Calculated properties

compound  symmetry  system  method  result
HfMoN  #129  -  HSE  density of states within about 0.4 eV of the Fermi energy 0.298 states/eV per atom
ruthenium diboride  #59  -  r²SCAN+D3(BJ)  density of states within about 0.4 eV of the Fermi energy 0.227 states/eV per atom
EuRhSi3  #107  neutral V_Eu defect, 25 atoms per supercell  HSE  density of states within about 0.4 eV of the Fermi energy 0.384 states/eV per atom; DOS spin polarization near EF 8.25 %; total spin moment per cell 27.49 μB; maximum spin magnetic moment on a single atom 6.840 μB
V6MnIn  Pm-3  -  MS-PBEl  density of states within about 0.4 eV of the Fermi energy 0.966 states/eV per atom
W2Au10ZnPd3  #38  -  r²SCAN  density of states within about 0.4 eV of the Fermi energy 0.625 states/eV per atom; enthalpy of mixing ΔH_mix from the Fmmm end members WAu5Pd2 and WAu5Zn2 -8.570 meV per atom
W7Mo  #166  -  HSE  density of states within about 0.4 eV of the Fermi energy 0.337 states/eV per atom
CoPdNi4  P4mm  -  r²SCAN+rVV10  density of states within about 0.4 eV of the Fermi energy 1.069 states/eV per atom; DOS spin polarization near EF -71.61 %; maximum spin magnetic moment on a single atom 2.058 μB
Ti2AgCuAl2  #38  -  HISS  density of states within about 0.4 eV of the Fermi energy 0.334 states/eV per atom; DOS spin polarization near EF 4.06 %; maximum spin magnetic moment on a single atom 1.406 μB
Sn5TeSe5  #2  -  HSEsol  density of states within about 0.4 eV of the Fermi energy 0.363 states/eV per atom
δ-Pd2Al3  -  -  rev-vdW-DF2  density of states within about 0.4 eV of the Fermi energy 0.239 states/eV per atom
Zr4C2O  #2  B_C defect, site fraction 1/10  r²SCAN  density of states within about 0.4 eV of the Fermi energy 0.309 states/eV per atom
Ta2NbMoSe8  #44  neutral V_Ta defect, 24 atoms per supercell  r²SCAN  density of states within about 0.4 eV of the Fermi energy 0.463 states/eV per atom